When the carbon–silicon complex (C_{O}–Si_{Zr}) in m-ZrO2 (charge -1, spin 1/2, on the O site with 4 Zr at a mean 2.21 Å, about C1 symmetry, nucleus: Zr with 6 O at 2.07 to 2.31 Å and 1 C at 2.57 Å, 2.57 Å from the atom with the most spin) is calculated with r²SCAN on HSE06 geometries (remark: this charge is never the stable one), the ⁹¹Zr nuclear quadrupole coupling constant (NQCC) is -30.7 MHz and the spin-up minus spin-down electron count in the atom's Voronoi cell is 0.014 electrons.